Calculated properties

With ωB97M-V with measured sublimation enthalpies, we obtain for the reaction Mo(acac)3(g) + 3/2 H2(g) → Mo(s) + 3 CH3CCC(CH3)O(g) + 3 H2O(g) (acac: acetylacetonate) (remark: this method missed its lab check) a Δ_rH(298 K) of 5.94 eV.